Computed values

aqueous [TiCl2(OH)(H2O)3], octahedral, doublet
functional: ωB97M-V/SMD//B3LYP-D4 with no outer waters
smallest WBI between Ti and a bonded Cl atom: 0.52
highest titanium–chlorine Wiberg bond order: 0.54
WBI of the Ti–O(hydroxide) bond: 0.98
smallest WBI between Ti and a coordinated water molecule: 0.24
largest Ti–water Wiberg bond order: 0.32